Computed values

1. diamond cubic Si [Fd-3m], complex formed by a gold substitutional and an antimony substitutional, net spin 1 μB at charge +1 and 2 μB at charge 0: r²SCAN (remark: the spin is unsure; the carrier changes its orbital on the way; from an extrapolated curve; such barriers missed their lab check, and real ones can be far lower) classical electron capture barrier at charge +1 from the configuration coordinate diagram 0.84 eV, hole capture barrier E_b (classical, CCD, initial charge state q = 0) 0.05 eV
2. a free-standing (001) film of 6 cation layers cut from polar orthorhombic (Pca21) HfO2, polar axis c, with 2 × (O replaced by NH) on each face per 26 Å² cell, faces named by its polarization as cut: r²SCAN+rVV10 (remark: not checked against measurements; the film left that phase as it relaxed, and what it became depends on the search; rough, as the bare film leaves this phase) surface functionalization energy per O replaced by NH (from the bare film, reactant NH3, byproduct H2O, negative if downhill) 1.048 eV
3. Al(OiPr)3 adsorbed on hydroxylated α-Al2O3(0001), with 15.3 bridging OH per nm², coverage 0.73 per nm², intact: ωB97M-V//r²SCAN+rVV10 (remark: not checked against measurements; counts from the monomer, though the vapour can be largely dimers) energy of adsorption, negative when adsorption is favorable -3.06 eV
4. oxidation of the Si–Si bond in the silicon cluster model SiH2(OH)–Si(SiH3)3 by aqueous peracetic acid, 3 further explicit waters, etchant at 1 mol/L, multistep oxidation: ωB97M-V/C-PCM//B3LYP-D4 (remark: this method missed its lab check; the change with temperature is unreliable) log₁₀(k_TST/s⁻¹) per bond (80 °C, [etchant] = 1 M) -1.9
5. Si3N4/Si(001), Si atom (bonded to 4 N at 1.72 to 1.88 Å; 2.3 Å from the defect's centre; 3.6 Å into the amorphous Si3N4 from the interface) at interstitial H (charge +1; 1.5 Å into the amorphous Si3N4 from the interface) in a stack: PBEsol ΔSCF on HSE06 geometries (remark: atoms' shifts narrowly missed their lab check; one small model of the interface; the frozen core made Si's shifts 12% too large in test molecules; includes this model's interface dipole) Si 2p BE shift (zero at the mean line inside defect-free Si) 3.39 eV, initial-state (IS) core-level shift ΔE_IS of Si 2p, with the mean binding energy inside the defect-free silicon taken as zero 2.20 eV, final-state contribution to the Si 2p core-level shift relative to the mean line inside defect-free Si 1.19 eV
6. amorphous indium gallium zinc oxide with an atomic ratio of In:Ga:Zn = 10:1:1, In atom (bonded to 5 O; to 6 O without the defect; 2.61 Å from the defect) at interstitial H (charge +1; as a hydroxyl; nearest metals In at 2.5 Å, In at 2.6 Å, In at 2.6 Å, In at 2.9 Å and In at 3.1 Å): HSE06 on r²SCAN geometries (remark: such values missed their lab check, which had only other elements; a learned potential made the glass) ¹¹⁵In quadrupolar coupling constant C_Q 158 MHz
7. gas-phase dissociation SH(OiPr) → SH + OiPr: B2GP-PLYP-D3(BJ)//ωB97X-D3(BJ) (remark: not checked against measurements) D_0 2.55 eV
8. gaseous BH(NH3)⁺, doublet, cation of: amminehydridoboron: ωB97X-D3(BJ) q_Hirshfeld(B) 0.35 e, Hirshfeld charge on the terminal H atom bonded to the central B 0.01 e, q_Hirshfeld(NH3) 0.64 e, Hirshfeld spin population ρ_spin(B) 0.83, Hirshfeld spin population on the terminal H atom bonded to the central B 0.06, sum of Hirshfeld atomic spin populations over the NH3 ligand 0.11